DFT results

Formula  Space group  System  Theory  Result
Heusler LiAg2In  Fm-3m  -  CHGNet 0.3.0 (machine-learned potential)  lowest optical phonon at the zone centre (negative if imaginary) 57.57 cm⁻¹
WMo$_3$  P2/m, No. 10  -  DFT (PBEsol)  lowest optical phonon at the zone centre (negative if imaginary) 144.1 cm⁻¹
InBP$_2$  R3m, No. 160  -  PET-MAD-S 1.6 (machine-learned potential)  lowest optical phonon at the zone centre (negative if imaginary) 102.0 cm⁻¹
L12 TaIr3  Pm-3m  -  DFT (PBE)  lowest optical phonon at the zone centre (negative if imaginary) 122.2 cm⁻¹
InGaZnO$_4$ (indium gallium zinc oxide)  R3m, No. 160  +1.2% biaxial strain in the (0001) plane  DFT (PBEsol)  lowest optical phonon at the zone centre (negative if imaginary) 87.91 cm⁻¹
GaAlSb$_2$  P$\bar{4}$m2, No. 115  +3% uniaxial strain along [110]  DFT-LDA  lowest optical phonon at the zone centre (negative if imaginary) 58.17 cm⁻¹
ScAlO3  R3c  +3% biaxial strain in the (0001) plane, other dimensions held  DFT (PBEsol)  lowest optical phonon at the zone centre (negative if imaginary) 218.3 cm⁻¹; mean electronic relative permittivity 4.301; long-wavelength refractive index (mean over directions) 2.074; birefringence (extraordinary less ordinary index) -0.074
Zr$_8$CN$_7$  C2/m, No. 12  -  PET-MAD-S 1.6 (machine-learned potential)  lowest optical phonon at the zone centre (negative if imaginary) 118.9 cm⁻¹